Formula, Symmetry, Method, Result
monoclinic barium bismuth oxide, No. 12, HSE06, calculated min. direct gap 1.77 eV
half-Heusler ScRhTe, -, HSE06, calculated min. direct gap 1.07 eV; density 7.48 g/cm³; decomposition energy (negative if stable) -135 meV/atom